DFT results

r2SCAN on HSE06 geometries predicts that Hf on Al's site next to a vacancy of Al in theta-Al2O3 [C2/m] (charge 0, spin 1, on the Al site with 4 O at a mean 1.77 Å and the Al site with 4 O at a mean 1.77 Å, about Cs symmetry, nucleus: Al with 4 O at 1.75 to 1.79 Å, 3.19 Å from the atom with the most spin, mean of 2 alike) (remark: the ground state is unsure; the isotropic part lacks core polarization) has an isotropic ²⁷Al HFCC of -2.23 MHz and a ²⁷Al dipolar hyperfine coupling b (A∥ = a_iso + 2b) of 0.30 MHz. HSE06 predicts that the (B(Al)–Hf(Al)) defect complex in wurtzite aluminum nitride [P6₃mc] (charge 0, spin 1/2, about C1 symmetry, nucleus: Al with 4 N at 1.87 to 1.89 Å, 3.06 Å from the atom with the most spin) (remark: the isotropic part lacks core polarization) has an isotropic ²⁷Al HFCC of 35.4 MHz and a ²⁷Al dipolar hyperfine coupling b (A∥ = a_iso + 2b) of -0.33 MHz.